Calculated properties

[HSEsol] MnNbAl (P63/mmc), on the lattice of TiNbAl: net moment = 0.9 μB/atom
[HSE06] MoGaOCl4 (C2, No. 5): net moment = 0.1 μB/atom